First-principles data

## amorphous In-Ga-Zn oxide (In:Ga:Zn = 2:3:1), O atom (bonded to 1 In and 2 Ga; 3.38 Å from the defect) at interstitial H (charge +1; as a hydroxyl; nearest metals Zn at 2.3 Å, Zn at 2.4 Å, Ga at 2.4 Å, Ga at 2.5 Å and In at 3.0 Å)
LAK on r2SCAN geometries results
remark: such values missed their lab check; a learned potential made the glass
oxygen-17 quadrupolar coupling C_Q: 3.21 MHz

## Nb (Im-3m), Mn on Nb's site
RPBE on r2SCAN geometries results
atomic magnetic moment of manganese: 2.62 μ_B